DFT results

We ran PBE0-D3(BJ)/SMD//B3LYP-D4 on the aqueous oxidation of the Si-H bond of Si(OSiH3)2(SiH3)-H (a cluster model of silicon's native oxide) by H2O2 (3 further explicit waters, etchant at 1 mol/L, multistep oxidation) (remark: this method missed its lab check) and found that its Gibbs free energy of the reactant complex relative to the separated reactants at 25 °C is 35.8 kJ mol⁻¹, its Gibbs free energy of the intermediate (adduct) relative to the separated reactants at 25 °C is 74.1 kJ mol⁻¹, its Gibbs energy at 25 °C of the second activated complex (formation of H–O, scission of Si–H and O–O, transfer of hydrogen) taking the separated reactants as zero is 93.6 kJ mol⁻¹ and its G$_{rel}$ of the product complex (25 °C, reference: infinitely separated reactants) is -430.9 kJ mol⁻¹.
We ran LC-ωPBE-D3(BJ)/SMD//B3LYP-D4 on the aqueous cleavage of the Si-O bond of Si(OH)3-OTi(OH)3 (a cluster model of a silicate of Ti) by F⁻ (3 further explicit waters, etchant at 1 mol/L, associative path) (remark: this method missed its lab check; includes the metal's uptake of water; the metal may hold too few waters; forms with a further bridge, which can be much lower, were left out) and found that its Gibbs free energy of the reactant complex relative to the separated reactants at 25 °C is 1.2 kJ mol⁻¹, its Gibbs free energy change at 25 °C from the separated reactants to transition state 1 (Si-F bond-forming step) is 39.7 kJ mol⁻¹, its Gibbs free energy of the intermediate (adduct) relative to the separated reactants at 25 °C is 16.2 kJ mol⁻¹, its Gibbs energy at 25 °C of the second transition state, where the silicon–oxygen bond breaks, referenced to infinitely separated reactants is 49.2 kJ mol⁻¹ and its G$_{rel}$ of the product complex (25 °C, reference: infinitely separated reactants) is 19.3 kJ mol⁻¹.
We ran ωB97M-V/SMD//B3LYP-D4 on the aqueous-phase peroxyacetic acid oxidation of the Ge-H bond in a Ge(GeH$_{3}$)$_{2}$(SiH$_{3}$)-H cluster representing SiGe (3 further explicit waters, etchant at 1 mol/L, one-step oxidation) (remark: this method missed its lab check) and found that its Gibbs free energy of the reactant complex relative to the separated reactants at 25 °C is 20.4 kJ mol⁻¹ and its G$_{rel}$ of the product complex (25 °C, reference: infinitely separated reactants) is -341.4 kJ mol⁻¹.
We ran ωB97M-V/SMD//B3LYP-D4 on the aqueous cleavage of the Zr-O bond of Zr(OH)3-OSi(OH)3 (a cluster model of a silicate of Zr) by F⁻ (3 further explicit waters, etchant at 1 mol/L, a path on which the metal first binds the new group) (remark: this method missed its lab check; includes the metal's uptake of water; the metal may hold too few waters; forms with a further bridge, which can be much lower, were left out) and found that its Gibbs free energy of the reactant complex relative to the separated reactants at 25 °C is -40.2 kJ mol⁻¹, its Gibbs free energy change at 25 °C from the separated reactants to transition state 1 (Zr-F bond-forming step) is 2.1 kJ mol⁻¹, its ΔG of the first intermediate (bond unbroken, new non-aqua ligand on the metal) vs. separated reactants at 25 °C is -62.1 kJ mol⁻¹, its ΔG(TS2, 2 H transfers) vs. separated reactants at 25 °C is -20.5 kJ mol⁻¹, its second-intermediate free energy referenced to the free reactants (bond not yet broken, entering group other than water bonded to the metal, 25 °C) is -33.2 kJ mol⁻¹ and its Gibbs free energy of TS3 (Zr-O bond cleavage) relative to the separated reactants at 25 °C is -11.4 kJ mol⁻¹.
When HO$_{2}$⁻-mediated Ge–Ge bond oxidation of the Ge model cluster Ge(OH)$_{3}$–GeH$_{3}$ in water (3 further explicit waters, etchant at 1 mol/L, multistep oxidation) is calculated with r²SCAN-D4/SMD//B3LYP-D4 (remark: this method missed its lab check), the Gibbs free energy of the reactant complex relative to the separated reactants at 25 °C is -0.2 kJ mol⁻¹, the Gibbs free energy change at 25 °C from the separated reactants to transition state 1 (Ge-O bond-forming step) is 20.0 kJ mol⁻¹, the Gibbs free energy of the intermediate (adduct) relative to the separated reactants at 25 °C is -1.0 kJ mol⁻¹, the ΔG(TS2) vs. separated reactants (Ge–O forming, Ge–Ge and O–O breaking, 2 H transfers, 25 °C) is 22.9 kJ mol⁻¹ and the G$_{rel}$ of the product complex (25 °C, reference: infinitely separated reactants) is -366.0 kJ mol⁻¹.
We ran r²SCAN-D4/SMD//B3LYP-D4 on NH$_{3}$-mediated Si–O bond scission in the SiO$_{2}$ model cluster Si(OSiH$_{3}$)$_{2}$F-OSiH$_{3}$ in water (3 further explicit waters, etchant at 1 mol/L, associative path) (remark: this method missed its lab check) and found that its Gibbs free energy of the reactant complex relative to the separated reactants at 25 °C is 32.5 kJ mol⁻¹, its Gibbs free energy change at 25 °C from the separated reactants to transition state 1 (Si-N bond-forming step) is 59.7 kJ mol⁻¹, its Gibbs free energy at 25 °C of adduct intermediate Int1 referenced to the infinitely separated reactants is 25.7 kJ mol⁻¹, its Gibbs free energy of TS2 (Si–O bond formation) relative to the separated reactants at 25 °C is 58.8 kJ mol⁻¹, its free energy of intermediate 2 (an adduct) with respect to the isolated reactants at 25 °C is 42.2 kJ mol⁻¹ and its ΔG(TS3, 3 H transfers) vs. separated reactants at 25 °C is 63.6 kJ mol⁻¹.
When the aqueous cleavage of the Zn-O bond of Zn(OH)(H2O)2-OZn(OH)(H2O)2 (a cluster model of an oxide of In, Ga, Zn or Sn, such as IGZO or ITO) by HF2⁻ with NH4⁺ (3 further explicit waters, etchant at 1 mol/L, its parts already together, a path on which the metal first binds the new group) is calculated with PBE0-D3(BJ)/SMD//B3LYP-D4 (remark: this method missed its lab check; includes the metal's uptake of water; the metal may hold too few waters; forms with a further bridge, which can be much lower, were left out), the Gibbs free energy of the reactant complex relative to the separated reactants at 25 °C is -42.0 kJ mol⁻¹, the Gibbs free energy change at 25 °C from the separated reactants to transition state 1 (Zn-F bond-forming step) is -21.1 kJ mol⁻¹, the Gibbs free energy of the intermediate (bond intact, new non-water ligand on the metal) relative to the separated reactants at 25 °C is -49.0 kJ mol⁻¹, the Gibbs energy at 25 °C of the second transition state, where the zinc–oxygen bond breaks, referenced to infinitely separated reactants is -10.4 kJ mol⁻¹ and the G$_{rel}$ of the product complex (25 °C, reference: infinitely separated reactants) is -29.6 kJ mol⁻¹.
When the HF$_{2}$⁻-induced splitting of the Si–Si linkage in SiH(SiH$_{3}$)$_{2}$-SiH$_{3}$ (a molecular model of silicon) in water with NH$_{4}$⁺ present (3 further explicit waters, etchant at 1 mol/L, its parts already together, associative path) is calculated with PBE0-D3(BJ)/SMD//B3LYP-D4 (remark: this method missed its lab check), the Gibbs free energy of the reactant complex relative to the separated reactants at 25 °C is 27.9 kJ mol⁻¹, the Gibbs free energy change at 25 °C from the separated reactants to transition state 1 (Si-F bond-forming step) is 88.5 kJ mol⁻¹, the Gibbs free energy of the intermediate (adduct) relative to the separated reactants at 25 °C is 73.2 kJ mol⁻¹, the Gibbs free energy of TS2 (Si–Si cleavage with 2 H transfers) relative to the separated reactants at 25 °C is 127.6 kJ mol⁻¹ and the G$_{rel}$ of the product complex (25 °C, reference: infinitely separated reactants) is -11.7 kJ mol⁻¹.
We ran ωB97M-V/SMD//B3LYP-D4 on OH⁻-induced Si–N bond scission at the Si(OH)$_{2}$-NH unit of the silicon nitride model ring Si(OH)$_{2}$NH(SiH$_{2}$NH)$_{3}$ in water (3 further explicit waters, etchant at 1 mol/L, associative path) (remark: this method missed its lab check) and found that its Gibbs free energy of the reactant complex relative to the separated reactants at 25 °C is -8.1 kJ mol⁻¹, its Gibbs free energy difference ΔG at 25 °C of transition state 1 (Si-O formation accompanied by H transfer) with respect to the sum of the isolated reactants is 44.8 kJ mol⁻¹, its Gibbs free energy at 25 °C of adduct intermediate Int1 referenced to the infinitely separated reactants is 3.7 kJ mol⁻¹, its free energy of intermediate 2 (an adduct) with respect to the isolated reactants at 25 °C is 57.3 kJ mol⁻¹ and its G$_{rel}$ of the product complex (25 °C, reference: infinitely separated reactants) is -29.7 kJ mol⁻¹.
When the aqueous cleavage of the Hf-O bond of Hf(OH)3-OHf(OH)3 (a cluster model of HfO2) by two HF (3 further explicit waters, etchant at 1 mol/L, its parts already together, a path on which the metal first binds the new group) is calculated with ωB97M-V/C-PCM//B3LYP-D4 (remark: this method missed its lab check; includes the metal's uptake of water; the metal may hold too few waters; forms with a further bridge, which can be much lower, were left out), the Gibbs free energy of the reactant complex relative to the separated reactants at 25 °C is -129.8 kJ mol⁻¹, the Gibbs free energy difference ΔG at 25 °C of transition state 1 (Hf-F formation accompanied by H transfer) with respect to the sum of the isolated reactants is -118.6 kJ mol⁻¹, the ΔG of the first intermediate (bond unbroken, new non-aqua ligand on the metal) vs. separated reactants at 25 °C is -213.6 kJ mol⁻¹, the G(TS2) − G(separated reactants) at 25 °C (TS2: Hf–F formation + 2 H transfers) is -155.6 kJ mol⁻¹, the second-intermediate free energy referenced to the free reactants (bond not yet broken, entering group other than water bonded to the metal, 25 °C) is -261.8 kJ mol⁻¹ and the ΔG(TS3, 2 H transfers) vs. separated reactants at 25 °C is -189.4 kJ mol⁻¹.
We ran r²SCAN-D4/SMD//B3LYP-D4 on aqueous-phase Si–Si bond scission by water (aided by NH$_{3}$) in the Si(SiH$_{3}$)$_{2}$(OH)-SiH$_{3}$ cluster model of Si (3 further explicit waters, etchant at 1 mol/L, associative path) (remark: this method missed its lab check) and found that its Gibbs free energy of the reactant complex relative to the separated reactants at 25 °C is 4.3 kJ mol⁻¹, its Gibbs free energy difference ΔG at 25 °C of transition state 1 (Si-O formation accompanied by H transfer) with respect to the sum of the isolated reactants is 57.3 kJ mol⁻¹, its Gibbs free energy at 25 °C of adduct intermediate Int1 referenced to the infinitely separated reactants is 47.0 kJ mol⁻¹, its ΔG(separated reactants → Int2) at 25 °C, with the bond cleaved and a new substituent on the central atom is 34.2 kJ mol⁻¹, its relative Gibbs energy of the third transition state (hydrogen transfer, 25 °C, separated reactants = 0) is 26.4 kJ mol⁻¹ and its G$_{rel}$ of the product complex (25 °C, reference: infinitely separated reactants) is -71.1 kJ mol⁻¹.
When F⁻ attack on SiF$_{3}$-H in water with cleavage of the Si–H bond (3 further explicit waters, etchant at 1 mol/L, associative path) is calculated with r²SCAN-D4/SMD//B3LYP-D4 (remark: this method missed its lab check), the Gibbs free energy of the reactant complex relative to the separated reactants at 25 °C is 24.6 kJ mol⁻¹, the Gibbs free energy at 25 °C of adduct intermediate Int1 referenced to the infinitely separated reactants is -34.7 kJ mol⁻¹, the Gibbs free energy of TS2 (Si–O bond formation) relative to the separated reactants at 25 °C is -15.7 kJ mol⁻¹, the free energy of intermediate 2 (an adduct) with respect to the isolated reactants at 25 °C is -22.8 kJ mol⁻¹, the Gibbs energy of the third transition state relative to the separated reactants (Si-H breaks and 3 H transfers, 25 °C) is 19.0 kJ/mol and the G$_{rel}$ of the product complex (25 °C, reference: infinitely separated reactants) is -125.3 kJ mol⁻¹.
We ran LC-ωPBE-D3(BJ)/SMD//B3LYP-D4 on water-induced Si–F bond scission in the SiH(SiH$_{3}$)$_{2}$–F cluster model of post-halogen-etch Si in aqueous media (3 further explicit waters, in pure water, associative path) (remark: this method missed its lab check) and found that its Gibbs free energy of the reactant complex relative to the separated reactants at 25 °C is 18.1 kJ mol⁻¹, its Gibbs free energy of the intermediate (adduct) relative to the separated reactants at 25 °C is 65.4 kJ mol⁻¹ and its G$_{rel}$ of the product complex (25 °C, reference: infinitely separated reactants) is 23.3 kJ mol⁻¹.
We ran ωB97M-V/SMD//B3LYP-D4 on the SiH$_{2}$(OH)-SiH(SiH$_{3}$)$_{2}$ + HO$_{2}$⁻ reaction in water (Si–Si bond oxidation, silicon cluster model) (3 further explicit waters, etchant at 1 mol/L, multistep oxidation) (remark: this method missed its lab check) and found that its Gibbs free energy of the reactant complex relative to the separated reactants at 25 °C is -11.2 kJ mol⁻¹, its Gibbs free energy change at 25 °C from the separated reactants to transition state 1 (Si-O bond-forming step) is 17.6 kJ mol⁻¹, its Gibbs free energy of the intermediate (adduct) relative to the separated reactants at 25 °C is -2.0 kJ mol⁻¹, its Gibbs free energy of TS2 (Si–O formation, Si–Si and O–O cleavage, H transfer) relative to the separated reactants at 25 °C is 7.4 kJ mol⁻¹ and its G$_{rel}$ of the product complex (25 °C, reference: infinitely separated reactants) is -524.7 kJ mol⁻¹.
We ran PBE0-D3(BJ)/SMD//B3LYP-D4 on the aqueous cleavage of the Ge-O bond of GeH2(GeH3)-OH (a cluster model of germanium) by F⁻ (3 further explicit waters, etchant at 1 mol/L, associative path) (remark: this method missed its lab check) and found that its Gibbs free energy of the reactant complex relative to the separated reactants at 25 °C is 26.3 kJ mol⁻¹, its Gibbs free energy of the intermediate (adduct) relative to the separated reactants at 25 °C is 50.7 kJ mol⁻¹ and its G$_{rel}$ of the product complex (25 °C, reference: infinitely separated reactants) is 38.4 kJ mol⁻¹.
When the aqueous cleavage of the Hf-N bond of Hf(NH2)3-NHHf(NH2)3 (a cluster model of a nitrogen-rich nitride of Hf) by HCl (3 further explicit waters, etchant at 1 mol/L, its parts already together, a path on which the metal first binds the new group) is calculated with ωB97M-V/SMD//B3LYP-D4 (remark: this method missed its lab check; includes the metal's uptake of water; the metal may hold too few waters; forms with a further bridge, which can be much lower, were left out), the Gibbs free energy of the reactant complex relative to the separated reactants at 25 °C is -424.3 kJ mol⁻¹, the Gibbs free energy of the intermediate (bond intact, new non-water ligand on the metal) relative to the separated reactants at 25 °C is -455.0 kJ mol⁻¹ and the G$_{rel}$ of the product complex (25 °C, reference: infinitely separated reactants) is -399.6 kJ mol⁻¹.
When the aqueous cleavage of the Si-O bond of Si(OH)3-OSi(OH)3 (a cluster model of SiO2) by HF with HCl (3 further explicit waters, etchant at 1 mol/L, its parts already together, associative path) is calculated with r²SCAN-D4/SMD//B3LYP-D4 (remark: this method missed its lab check), the Gibbs free energy of the reactant complex relative to the separated reactants at 25 °C is 5.5 kJ mol⁻¹, the Gibbs free energy difference ΔG at 25 °C of transition state 1 (Si-F formation accompanied by H transfer) with respect to the sum of the isolated reactants is 42.8 kJ mol⁻¹, the Gibbs free energy at 25 °C of adduct intermediate Int1 referenced to the infinitely separated reactants is 22.0 kJ mol⁻¹, the free energy of intermediate 2 (an adduct) with respect to the isolated reactants at 25 °C is 16.7 kJ mol⁻¹, the Gibbs free energy of TS3 (Si-O bond cleavage) relative to the separated reactants at 25 °C is 23.8 kJ mol⁻¹ and the G$_{rel}$ of the product complex (25 °C, reference: infinitely separated reactants) is -4.5 kJ mol⁻¹.
We ran ωB97M-V/SMD//B3LYP-D4 on OH⁻-mediated Ge–Si bond scission in the SiGe model cluster GeH(GeH$_{3}$)(SiH$_{3}$)-SiH$_{3}$ in water (3 further explicit waters, etchant at 1 mol/L, direct path with no adduct) (remark: this method missed its lab check) and found that its Gibbs free energy of the reactant complex relative to the separated reactants at 25 °C is 31.1 kJ mol⁻¹, its free energy at 25 °C of the bond-cleaved intermediate with a new group on the centre, relative to the isolated reactants is 113.6 kJ mol⁻¹, its G(TS2) − G(separated reactants) for H transfer at 25 °C is 126.7 kJ mol⁻¹ and its G$_{rel}$ of the product complex (25 °C, reference: infinitely separated reactants) is 33.9 kJ mol⁻¹.
When the silicon nitride wet-etch step in which water, aided by H$_{2}$SO$_{4}$, cleaves the Si-N bond of the model cluster Si(NHSiH$_{3}$)$_{2}$F-NHSiH$_{3}$ in aqueous solution (3 further explicit waters, etchant at 1 mol/L, its parts already together, associative path) is calculated with PBE0-D3(BJ)/SMD//B3LYP-D4 (remark: this method missed its lab check), the Gibbs free energy of the reactant complex relative to the separated reactants at 25 °C is 22.5 kJ mol⁻¹, the Gibbs free energy at 25 °C of adduct intermediate Int1 referenced to the infinitely separated reactants is 6.8 kJ mol⁻¹, the G(TS2) − G(separated reactants) for H transfer at 25 °C is 15.5 kJ mol⁻¹, the free energy of intermediate 2 (an adduct) with respect to the isolated reactants at 25 °C is 11.9 kJ mol⁻¹, the ΔG(TS3, Si–O formation) vs. separated reactants at 25 °C is 38.3 kJ mol⁻¹ and the Int3 adduct free energy vs. free reactants (25 °C) is 2.5 kJ mol⁻¹.
When HF$_{2}$⁻-mediated Si–O bond scission in the SiO$_{2}$ model cluster Si(OH)$_{3}$-OSiH$_{3}$ in water (4 further explicit waters, etchant at 1 mol/L, associative path) is calculated with LC-ωPBE-D3(BJ)/SMD//B3LYP-D4 (remark: this method missed its lab check), the Gibbs free energy of the reactant complex relative to the separated reactants at 25 °C is 14.3 kJ mol⁻¹, the Gibbs free energy difference ΔG at 25 °C of transition state 1 (Si-F formation accompanied by H transfer) with respect to the sum of the isolated reactants is 57.1 kJ mol⁻¹, the Gibbs free energy of the intermediate (adduct) relative to the separated reactants at 25 °C is 35.1 kJ mol⁻¹, the ΔG(TS2, Si–O cleavage + H transfer) vs. separated reactants at 25 °C is 55.4 kJ mol⁻¹ and the G$_{rel}$ of the product complex (25 °C, reference: infinitely separated reactants) is 15.5 kJ mol⁻¹.
When Si–O bond cleavage in Si(OH)$_{3}$-OZr(OH)$_{3}$ (zirconium silicate cluster model) by H$_{3}$PO$_{4}$ in aqueous solution (3 further explicit waters, etchant at 1 mol/L, associative path) is calculated with r²SCAN-D4/SMD//B3LYP-D4 (remark: this method missed its lab check; includes the metal's uptake of water; the metal may hold too few waters; forms with a further bridge, which can be much lower, were left out), the Gibbs free energy of the reactant complex relative to the separated reactants at 25 °C is -65.4 kJ mol⁻¹, the Gibbs free energy change at 25 °C from the separated reactants to transition state 1 (Si-O bond-forming step) is -7.5 kJ mol⁻¹, the Gibbs free energy of the intermediate (adduct) relative to the separated reactants at 25 °C is -8.4 kJ mol⁻¹, the Gibbs energy at 25 °C of the second transition state, where the silicon–oxygen bond breaks, referenced to infinitely separated reactants is 4.8 kJ mol⁻¹ and the G$_{rel}$ of the product complex (25 °C, reference: infinitely separated reactants) is -25.2 kJ mol⁻¹.
When Si–H oxidation in Si(SiH$_{3}$)$_{2}$F–H (Si model cluster) by HO$_{2}$⁻(aq) (3 further explicit waters, etchant at 1 mol/L, multistep oxidation) is calculated with ωB97M-V/C-PCM//B3LYP-D4 (remark: this method missed its lab check), the Gibbs free energy of the reactant complex relative to the separated reactants at 25 °C is 8.5 kJ mol⁻¹, the Gibbs free energy of the intermediate (adduct) relative to the separated reactants at 25 °C is -38.5 kJ mol⁻¹ and the G$_{rel}$ of the product complex (25 °C, reference: infinitely separated reactants) is -455.0 kJ mol⁻¹.
When aqueous-phase acidic Si–F hydrolysis with H$_{3}$O⁺ in a Si(SiH$_{3}$)$_{3}$–F cluster representing silicon after halogen etching (3 further explicit waters, etchant at 1 mol/L, direct path with no adduct) is calculated with DLPNO-CCSD(T)/CBS//B3LYP-D4 plus ωB97M-V/SMD solvation (remark: this method missed its lab check; probably too high, as the hydronium must stay beside the bond), the Gibbs free energy of the reactant complex relative to the separated reactants at 25 °C is 36.7 kJ mol⁻¹ and the G$_{rel}$ of the product complex (25 °C, reference: infinitely separated reactants) is 73.3 kJ mol⁻¹.
When the aqueous wet-etch step in which water, with help from H$_{3}$PO$_{4}$, breaks the Si-O bond of the low-k OSG model Si(OSiH$_{3}$)(CH$_{3}$)$_{2}$-OSiH$_{3}$ (3 further explicit waters, etchant at 1 mol/L, direct path with no adduct) is calculated with r²SCAN-D4/SMD//B3LYP-D4 (remark: this method missed its lab check), the Gibbs free energy of the reactant complex relative to the separated reactants at 25 °C is 22.4 kJ mol⁻¹, the G(TS) − G(separated reactants) at 25 °C for forming Si-O, breaking Si-O and transferring 4 H is 99.9 kJ mol⁻¹ and the G$_{rel}$ of the product complex (25 °C, reference: infinitely separated reactants) is 33.5 kJ mol⁻¹.
We ran ωB97M-V/SMD//B3LYP-D4 on the aqueous cleavage of the Si-N bond of Si(NHSiH3)2(OH)-NHSiH3 (a cluster model of silicon nitride) by water (helped by H2PO4⁻) (3 further explicit waters, etchant at 1 mol/L, associative path) (remark: this method missed its lab check) and found that its Gibbs free energy of the reactant complex relative to the separated reactants at 25 °C is 18.7 kJ mol⁻¹, its Gibbs free energy change at 25 °C from the separated reactants to transition state 1 (Si-O bond-forming step) is 75.9 kJ mol⁻¹, its Gibbs free energy at 25 °C of adduct intermediate Int1 referenced to the infinitely separated reactants is 62.2 kJ mol⁻¹, its G(TS2) − G(separated reactants) for H transfer at 25 °C is 63.1 kJ mol⁻¹, its free energy of intermediate 2 (an adduct) with respect to the isolated reactants at 25 °C is 35.9 kJ mol⁻¹ and its G$_{rel}$ of the product complex (25 °C, reference: infinitely separated reactants) is -10.7 kJ mol⁻¹.
We ran r²SCAN-D4/SMD//B3LYP-D4 on wet-chemical Si-Si bond oxidation by aqueous peracetic acid in a Si(OH)F$_{2}$-SiH$_{3}$ cluster representing silicon (3 further explicit waters, etchant at 1 mol/L, multistep oxidation) (remark: this method missed its lab check) and found that its Gibbs free energy of the reactant complex relative to the separated reactants at 25 °C is 12.1 kJ mol⁻¹, its Gibbs free energy difference ΔG at 25 °C of transition state 1 (Si-O formation accompanied by H transfer) with respect to the sum of the isolated reactants is 33.8 kJ mol⁻¹, its Gibbs free energy of the intermediate (adduct) relative to the separated reactants at 25 °C is 22.1 kJ mol⁻¹, its ΔG(TS2) vs. separated reactants (Si–O forming, Si–Si and O–O breaking, 25 °C) is 7.4 kJ mol⁻¹ and its G$_{rel}$ of the product complex (25 °C, reference: infinitely separated reactants) is -520.9 kJ mol⁻¹.
We ran PBE0-D3(BJ)/SMD//B3LYP-D4 on the splitting of the germanium–oxygen bond of Ge(OH)$_{3}$-OSiH$_{3}$, a cluster mimicking the oxide formed from SiGe, by a water molecule in aqueous solution (3 further explicit waters, in pure water, associative path) (remark: this method missed its lab check) and found that its Gibbs free energy of the reactant complex relative to the separated reactants at 25 °C is 9.7 kJ mol⁻¹, its Gibbs free energy change at 25 °C from the separated reactants to transition state 1 (Ge-O bond-forming step) is 28.3 kJ mol⁻¹, its Gibbs free energy at 25 °C of adduct intermediate Int1 referenced to the infinitely separated reactants is 27.7 kJ mol⁻¹, its free energy of intermediate 2 (an adduct) with respect to the isolated reactants at 25 °C is 46.9 kJ mol⁻¹, its Int3 adduct free energy vs. free reactants (25 °C) is 45.1 kJ mol⁻¹ and its G$_{rel}$ of the product complex (25 °C, reference: infinitely separated reactants) is 17.5 kJ mol⁻¹.
When the cleavage of the Si–O bond of the borosilicate glass model cluster SiF$_{3}$-OB(OH)$_{3}$⁻ by aqueous H$_{3}$PO$_{4}$ (3 further explicit waters, etchant at 1 mol/L, associative path) is calculated with ωB97M-V/C-PCM//B3LYP-D4 (remark: this method missed its lab check), the Gibbs free energy of the reactant complex relative to the separated reactants at 25 °C is -12.1 kJ mol⁻¹, the Gibbs free energy change at 25 °C from the separated reactants to transition state 1 (Si-O bond-forming step) is 6.7 kJ mol⁻¹, the Gibbs free energy at 25 °C of adduct intermediate Int1 referenced to the infinitely separated reactants is -6.1 kJ mol⁻¹, the G(TS2) − G(separated reactants) for H transfer at 25 °C is 26.7 kJ mol⁻¹, the free energy of intermediate 2 (an adduct) with respect to the isolated reactants at 25 °C is 6.6 kJ mol⁻¹ and the ΔG(TS3, Si–O formation) vs. separated reactants at 25 °C is 2.0 kJ mol⁻¹.
When the aqueous cleavage of the Ge-F bond of Ge(OH)3-F by H3PO4 (3 further explicit waters, etchant at 1 mol/L, associative path) is calculated with r²SCAN-D4/SMD//B3LYP-D4 (remark: this method missed its lab check), the Gibbs free energy of the reactant complex relative to the separated reactants at 25 °C is 5.9 kJ mol⁻¹, the G$_{rel}$ of the 1st TS (Ge–O formation with 2-fold H transfer, 25 °C, separated reactants as reference) is 20.0 kJ mol⁻¹, the Gibbs free energy of the intermediate (adduct) relative to the separated reactants at 25 °C is -12.4 kJ mol⁻¹, the ΔG(TS2, Ge–F cleavage + H transfer) vs. separated reactants at 25 °C is 25.6 kJ mol⁻¹ and the G$_{rel}$ of the product complex (25 °C, reference: infinitely separated reactants) is 15.6 kJ mol⁻¹.
We ran PBE0-D3(BJ)/SMD//B3LYP-D4 on the GeF$_{3}$-GeH$_{3}$ + F⁻ reaction in water (Ge-Ge cleavage, Ge cluster model) (3 further explicit waters, etchant at 1 mol/L, associative path) (remark: this method missed its lab check) and found that its Gibbs free energy of the reactant complex relative to the separated reactants at 25 °C is 37.8 kJ mol⁻¹, its Gibbs free energy at 25 °C of adduct intermediate Int1 referenced to the infinitely separated reactants is -2.4 kJ mol⁻¹, its Gibbs free energy of TS2 (Ge–O bond formation) relative to the separated reactants at 25 °C is 14.2 kJ mol⁻¹, its free energy of intermediate 2 (an adduct) with respect to the isolated reactants at 25 °C is 9.0 kJ mol⁻¹, its Gibbs energy of the third transition state relative to the separated reactants (Ge-Ge breaks and H transfer, 25 °C) is 135.8 kJ/mol and its Gibbs energy at 25 °C of the third reaction intermediate (bond broken, new group bonded to the center) minus that of the separated reactants is 125.1 kJ mol⁻¹.
When Si–N bond scission by NH$_{4}$⁺/HF$_{2}$⁻ in water for the Si(NH$_{2}$)$_{3}$-NH$_{2}$ cluster model of silicon nitride (3 further explicit waters, etchant at 1 mol/L, its parts already together, associative path) is calculated with ωB97M-V/SMD//B3LYP-D4 (remark: this method missed its lab check), the Gibbs free energy of the reactant complex relative to the separated reactants at 25 °C is 9.9 kJ mol⁻¹, the Gibbs free energy change at 25 °C from the separated reactants to transition state 1 (Si-F bond-forming step) is 26.2 kJ mol⁻¹, the Gibbs free energy at 25 °C of adduct intermediate Int1 referenced to the infinitely separated reactants is -27.2 kJ mol⁻¹, the G(TS2) − G(separated reactants) for H transfer at 25 °C is -13.4 kJ mol⁻¹, the free energy of intermediate 2 (an adduct) with respect to the isolated reactants at 25 °C is -35.7 kJ mol⁻¹ and the Gibbs free energy of TS3 (Si-N bond cleavage) relative to the separated reactants at 25 °C is -13.1 kJ mol⁻¹.
When HF-mediated Si–Ge bond scission in the SiGe model cluster SiH(GeH$_{3}$)F-GeH$_{3}$ in water (3 further explicit waters, etchant at 1 mol/L, associative path) is calculated with r²SCAN-D4/SMD//B3LYP-D4 (remark: this method missed its lab check), the Gibbs free energy of the reactant complex relative to the separated reactants at 25 °C is 29.1 kJ mol⁻¹, the Gibbs free energy difference ΔG at 25 °C of transition state 1 (Si-F formation accompanied by H transfer) with respect to the sum of the isolated reactants is 28.2 kJ mol⁻¹, the Gibbs free energy at 25 °C of adduct intermediate Int1 referenced to the infinitely separated reactants is 24.8 kJ mol⁻¹, the Gibbs energy at 25 °C of the second transition state, where the silicon–germanium bond breaks, referenced to infinitely separated reactants is 68.3 kJ mol⁻¹, the ΔG(separated reactants → Int2) at 25 °C, with the bond cleaved and a new substituent on the central atom is 56.5 kJ mol⁻¹ and the relative Gibbs energy of the third transition state (hydrogen transfer, 25 °C, separated reactants = 0) is 81.2 kJ mol⁻¹.